Calculated properties

formula, space group, theory, result, observed
SrCuO2, #63, r²SCAN+U, mass density 5.33 g cm⁻³; energy relative to competing phases -8 meV atom⁻¹, "density 5.32 g/cm³ (single crystal, X-ray density)"
GaMoO3, P63/mmc, r²SCAN+U, mass density 6.33 g cm⁻³; energy relative to competing phases -7 meV atom⁻¹, -
monoclinic Lu2O3, #12, DFT-r2SCAN, mass density 10.28 g cm⁻³; energy relative to competing phases 43 meV atom⁻¹; E_coh 7.25 eV atom⁻¹, "Lu2O3 (bcc, Ia-3): density 9.42 g/cm³"
Th2InN, #129, DFT-r2SCAN, mass density 9.53 g cm⁻³; E_coh 5.76 eV atom⁻¹; DOS(E_F) 0.446 per eV per atom, -
Au4Be3, Im-3m, DFT-PBEsol, mass density 14.06 g cm⁻³; energy relative to competing phases 38 meV atom⁻¹; DOS(E_F) 0.31 per eV per atom, -
BiCuTeSe, R3m, DFT-r2SCAN, mass density 7.14 g cm⁻³; energy relative to competing phases 49 meV atom⁻¹, -
delta′-Ti2N, I41/amd, DFT-r2SCAN, mass density 4.83 g cm⁻³; energy relative to competing phases 16 meV atom⁻¹; E_coh 6.16 eV atom⁻¹; DOS(E_F) 0.41 per eV per atom, Ti2N (P42/mnm): density 4.913 g/cm³ (X-ray density)
Li2Ba3Zr(PO4)4, #2, DFT-r2SCAN, mass density 3.94 g cm⁻³; energy relative to competing phases 12 meV atom⁻¹; E_coh 5.83 eV atom⁻¹, -
Ba3C6NF2, #160, DFT-r2SCAN, mass density 4.55 g cm⁻³; energy relative to competing phases 77 meV atom⁻¹; E_coh 6.07 eV atom⁻¹; DOS(E_F) 0.18 per eV per atom, -
ErCo2Zn2C, #123, DFT-r2SCAN, mass density 9.02 g cm⁻³; energy relative to competing phases 89 meV atom⁻¹; DOS(E_F) 0.29 per eV per atom, -
Cu3Ge, #185, DFT-r2SCAN, mass density 8.48 g cm⁻³; energy relative to competing phases 38 meV atom⁻¹; E_coh 3.85 eV atom⁻¹; DOS(E_F) 0.23 per eV per atom, -
Ti2Nb2V3Zn5, P-6m2, DFT-PBEsol, mass density 7.27 g cm⁻³; energy relative to competing phases 13 meV atom⁻¹; DOS(E_F) 0.86 per eV per atom, -